Q: What does r²SCAN give for RuBiAsO (P4/nmm)?
A: The electrons per atom (filled shells, As 4s) is 1.6, the band centre from the Fermi level (filled shells, As 4s) is -11.49 eV, the electrons per atom (filled shells, As 4p) is 3.4, the band centre from the Fermi level (filled shells, As 4p) is -3.79 eV, the electrons per atom (filled shells, O 2p) is 4.8 and the band centre from the Fermi level (filled shells, O 2p) is -4.74 eV.

Task: estimate the r2SCAN+rVV10 result for TlAuCl<sub>4</sub> (C2/c).
Answer: electrons per atom (filled shells, Tl 6s) 2.0, band centre from the valence band top (filled shells, Tl 6s) -2.63 eV, electrons per atom (filled shells, Tl 6p) 0.7, electrons per atom (filled shells, Au 5d) 9.0, band centre from the valence band top (filled shells, Au 5d) -3.93 eV and electrons per atom (filled shells, Cl 3p) 5.3

Q: What does r²SCAN give for CoTi<sub>2</sub>Te<sub>4</sub> (C2/m)?
A: The magnetic moment is 0.43 μB/atom.

Q: What does r2SCAN+U+rVV10 give for FeSb<sub>2</sub>F<sub>8</sub> (P-1)?
A: The bulk modulus is 36 GPa.